First-principles data

Formula & Space group & System & Theory & Remark & Result \\
\hline
the gas-phase dissociative ionization e⁻ + YCl3(NH3) → YCl3⁺ + NH3 + 2 e⁻ & - & - & ωB97M-V//ωB97X-D3(BJ) & not checked against measurements & E$_{th}$ (thermochemical, 0 K) 12.07 eV \\
RuSi & Pm-3m & interstitial B & r²SCAN + defect scattering theory & not checked against measurements; may not be converged with the cell's size & Δρ$_0$/c in the dilute limit 8.06 μΩ cm per at.% \\
ionizing collision of an electron with a free B$_2$Cl$_4$ molecule producing BCl$_2$BCl + Cl⁺ + 2e & - & parent molecule: diboron tetrachloride & ωB97M-V//ωB97X-D3(BJ) & not checked against measurements & E$_{th}$ (thermochemical, 0 K) 17.72 eV \\
hydroxylated monoclinic HfO2(-111), with 2.3 terminal OH and 2.3 bridging OH per nm² & - & band of the torsion of OH bonded to Hf (mixed with the bend of OH bonded to Hf; 2 modes per cell) at the reacting site after the step Mo(CO)6 → Mo(CO)5* + CO, 1.3 nm² cell & GGA-PBEsol & not checked against measurements; the product may have lower forms; less sure, as it couples to atoms that were held; rough, from few k-points & I$_{IR}$ per cell (in-plane, x + y) 190 km/mol \\